Crystal & Case & Functional & Remark & Result \\
\hline
amorphous indium gallium oxide with an atomic In:Ga ratio of 1:2 & Ga atom (bonded to 4 O at 1.87 to 1.91 Å), melt-quench model no. 5, without defects & DFT (r2SCAN) & such values missed their lab check; a learned potential made the glass & NQCC C_Q for Ga-71 12.2 MHz; quadrupolar asymmetry 0.62 \\
amorphous Ga-Zn oxide (Ga:Zn = 5:1) & Ga atom (bonded to 4 O; 2.73 Å from the defect) at an O vacancy with one H 3.9 Å away (charge +1; as H on metal; the missing O was bonded to 3 Ga; the metals nearest to the vacant site are Ga at 1.8 Å, Ga at 2.1 Å, Ga at 2.4 Å, Ga at 2.9 Å and Ga at 3.2 Å) & DFT (r2SCAN) & such values missed their lab check; a learned potential made the glass; the sign means little, as η is near 1 & NQCC C_Q for Ga-71 13.3 MHz; quadrupolar asymmetry 0.97 \\
am-Ga2O3 & Ga atom (neighbours O at 1.77, 1.84, 1.89 and 1.93 Å; nearest metal Ga at 3.11 Å; 2.41 Å from the defect) at interstitial H (charge +1; as a hydroxyl; nearest metals Ga at 2.4 Å, Ga at 2.5 Å, Ga at 2.7 Å, Ga at 3.0 Å and Ga at 3.5 Å) & HSE06 on r2SCAN geometries & such values missed their lab check; a learned potential made the glass; includes a lasting rearrangement of the glass & NQCC C_Q for Ga-71 -25.0 MHz; quadrupolar asymmetry 0.76 \\
amorphous gallium zinc oxide with an atomic Ga:Zn ratio of 1:1 & Ga atom (bonded to 4 O; 3.85 Å from the defect) at interstitial H (charge -1; as a hydroxyl; nearest metals Ga at 2.5 Å, Ga at 2.6 Å, Zn at 2.6 Å, Zn at 2.9 Å and Zn at 3.4 Å) & DFT (r2SCAN) & such values missed their lab check; a learned potential made the glass; metals trap two of the electrons; includes a lasting rearrangement of the glass & NQCC C_Q for Ga-71 12.8 MHz; quadrupolar asymmetry 0.73 \\
amorphous indium gallium oxide with an atomic In:Ga ratio of 1:5 & Ga atom (bonded to 5 O; 3.33 Å from the defect) at an O vacancy (charge +2; the missing O was bonded to 1 In and 2 Ga; nearest metals Ga at 2.2 Å, Ga at 2.4 Å, Ga at 2.8 Å, Ga at 2.8 Å and In at 2.9 Å) & HSE06 on r2SCAN geometries & such values missed their lab check; a learned potential made the glass & NQCC C_Q for Ga-71 -23.1 MHz \\
amorphous gallium zinc oxide with an atomic Ga:Zn ratio of 1:2 & Ga atom (bonded to 4 O; 3.87 Å from the defect) at an O vacancy (charge +2; the missing O was bonded to 1 Ga and 2 Zn; nearest metals Zn at 1.9 Å, Ga at 2.2 Å, Zn at 2.6 Å, Ga at 3.2 Å and Ga at 3.9 Å) & HSE06 on r2SCAN geometries & such values missed their lab check; a learned potential made the glass; includes a lasting rearrangement of the glass; the sign means little, as η is near 1 & NQCC C_Q for Ga-71 18.9 MHz \\
amorphous InGaZnO_x (In/Ga/Zn molar ratio 1/4/1) & Ga atom (bonded to 5 O; 2.61 Å from the defect) at interstitial H (charge -1; as H on metal; nearest metals Ga at 1.5 Å, Ga at 2.6 Å, Ga at 2.6 Å, In at 2.9 Å and Zn at 3.2 Å) & LAK on r2SCAN geometries & such values missed their lab check; a learned potential made the glass; usually not the lowest form at this charge; includes a lasting rearrangement of the glass & NQCC C_Q for Ga-71 20.5 MHz \\
amorphous gallium zinc oxide with an atomic Ga:Zn ratio of 2:1 & Ga atom (bonded to 4 O and 1 H; to 4 O without the defect; 1.87 Å from the defect) at interstitial H (charge -1; as H on metal; nearest metals Zn at 1.6 Å, Ga at 1.9 Å, Ga at 2.9 Å, Ga at 2.9 Å and Ga at 3.0 Å) & HSE06 on r2SCAN geometries & such values missed their lab check; a learned potential made the glass; usually not the lowest form at this charge & NQCC C_Q for Ga-71 13.3 MHz \\
amorphous InGaZnO_x (In/Ga/Zn molar ratio 3/2/1) & Ga atom (bonded to 4 O at 1.79 to 1.90 Å), melt-quench model no. 7, without defects & DFT (r2SCAN) & such values missed their lab check; a learned potential made the glass & NQCC C_Q for Ga-71 -25.9 MHz; quadrupolar asymmetry 0.70 \\
amorphous InGaZnO_x (In/Ga/Zn molar ratio 2/1/2) & Ga atom (bonded to 4 O; 3.23 Å from the defect) at an O vacancy holding two H (charge 0; as two H on metals; the missing O was bonded to 3 In and 1 Zn; nearest metals In at 2.0 Å, Zn at 2.1 Å, In at 2.2 Å, In at 2.3 Å and Zn at 3.6 Å) & HSE06 on r2SCAN geometries & such values missed their lab check; a learned potential made the glass & NQCC C_Q for Ga-71 -12.7 MHz \\
amorphous InGaZnO_x (In/Ga/Zn molar ratio 2/3/1) & Ga atom (bonded to 5 O at 1.85 to 2.23 Å), melt-quench model no. 6, without defects & HSE06 on r2SCAN geometries & such values missed their lab check; a learned potential made the glass & NQCC C_Q for Ga-71 -21.5 MHz \\
amorphous indium gallium oxide with an atomic In:Ga ratio of 2:1 & Ga atom (bonded to 5 O; 3.71 Å from the defect) at interstitial H (charge -1; as H on metal; nearest metals In at 1.8 Å, In at 1.9 Å, In at 2.9 Å, In at 3.0 Å and Ga at 3.7 Å) & HSE06 on r2SCAN geometries & such values missed their lab check; a learned potential made the glass; usually not the lowest form at this charge & NQCC C_Q for Ga-71 24.4 MHz \\
low-density non-crystalline InGaZnO4 (mass density 5.53 g/cm³) & Ga atom (bonded to 4 O; 2.82 Å from the defect) at interstitial H (charge +1; as a hydroxyl; nearest metals Ga at 2.3 Å, Zn at 2.3 Å, Zn at 2.7 Å, Ga at 2.8 Å and In at 3.0 Å) & HSE06 on r2SCAN geometries & such values missed their lab check; a learned potential made the glass & NQCC C_Q for Ga-71 15.9 MHz \\